DFT results

Zr₂Fe₃Pd (R3̄m, No. 166) was studied in r2SCAN, where its ρ equals 8.14 g/cm^3, its decomposition energy ΔEd (compound minus competing phases) equals 97 meV per atom, its cohesive energy (E_coh) equals 5.16 eV/atom and its total density of states (TDOS) at EF equals 0.54 per eV per atom.
Y3Pt (Pnma) was studied in r2SCAN, where its largest local moment equals 0.06 μB, its μ_0M_s equals 0.06 T, its absolute spin polarisation at the Fermi level equals 15 % and its energy change from FM to the most stable non-FM ordering equals 8 meV per magnetic atom.
Mo3As (P4/nmm) was studied in r2SCAN, where its formation enthalpy equals 0.0 eV/atom.
BaBeO₂ (I4̄2d, No. 122) was studied in r2SCAN, where its magnetization M equals 0.0 μB per atom.
MgZr12C8O8 (R-3m) was studied in r2SCAN, where its formation enthalpy equals -2.0 eV/atom.
Within r2SCAN, CsTa2WTe2S4 (Amm2) is found to have a ρ of 6.31 g/cm^3, a decomposition energy ΔEd (compound minus competing phases) of 23 meV per atom, a cohesive energy (E_coh) of 5.11 eV/atom and a total density of states (TDOS) at EF of 0.33 per eV per atom.
Zr₄TiZnSb₂ (I4/mcm, No. 140) was studied in r2SCAN, where its magnetization M equals 0.0 μB per atom.
Within r2SCAN, Lu₂MoO₆ (C2/c, No. 15) is found to have a ρ of 8.21 g/cm^3, a decomposition energy ΔEd (compound minus competing phases) of -31 meV per atom and a cohesive energy (E_coh) of 6.65 eV/atom.
HfZnAsN (R3̄m, No. 166) was studied in r2SCAN, where its shear modulus μ equals 57 GPa and its elastic modulus (E) equals 149 GPa.
Within r2SCAN, Na2YRu4P4 (I4/mmm) (face: (0 0 1)) is found to have an average surface energy of the equilibrium crystal shape of 0.66 J m-2, a fractional area of the dominant set of symmetry-equivalent faces on the Wulff polyhedron of 65 %, a Wulff shape flatness of 4.27, an elongation of the equilibrium crystal shape of 1, a Wulff crystal sphericity of 0.67 and a 5 nm particle formation energy of -0.742 eV/atom.
a (100)-oriented LiBa₄BiTe₃ surface (Pnma, No. 62) was studied in r2SCAN+rVV10, where its specific surface energy equals 0.5 J m-2.
Within PBEsol, WPd (Pmma, No. 51) is found to have a formation enthalpy of 0.0 eV/atom.
La₂Mo₃O₁₂ (C2/c, No. 15) was studied in r2SCANh, where its magnetization M equals 0.0 μB per atom.
Within r2SCAN+rVV10, CsCaSb (P4/nmm, No. 129) is found to have a bulk modulus K of 20 GPa.
Within r2SCAN, Hf₆Os₄Au₃ (I4/mmm, No. 139) is found to have an atomic volume of 18 Å3/atom.
Ra2CeOsO6 (R-3m) was studied in r2SCAN, where its atomic volume equals 16 Å3/atom.
Cs₂HgRu(CN)₆ (Fm3̄m, No. 225) was studied in HSE06, where its theoretical energy gap equals 5.5 eV.
Sr3VSe5 (Pnma) was studied in r2SCAN+D4, where its formation enthalpy equals -1.8 eV/atom.
a (100)-oriented foordite SnNb₂O₆ surface was studied in r2SCAN, where its specific surface energy equals 0.4 J m-2.
Ni₃ZnGaAl (P3m1, No. 156) (slab: large) was studied in r2SCAN, where its r²SCAN ΔE_ads(H) equals -0.56 eV, its r2SCAN-calculated adsorption energy E_ads for CH₃ equals 0.71 eV and its r²SCAN adsorption energy difference ΔE_H − ΔE_CH₃ equals -1.28 eV.
Within r2SCAN with the RPA's correction, a neutral vacancy on the Pd sublattice in Pd₂Al (I4/mmm, No. 139) is found to have a V_Pd formation energy (RPA-corrected) of 1.89 eV.
LaRhGe2 (Cmcm) was studied in r2SCAN, where its magnetization M equals 0.0 μB per atom.
TiSn₆O₈ (I4̄, No. 82) was studied in r2SCAN+rVV10, where its magnetization M equals 0.0 μB per atom.
The (001) surface of Li7Zn4GaN6 (C222) was studied in r2SCAN, where its specific surface energy equals 1.3 J m-2.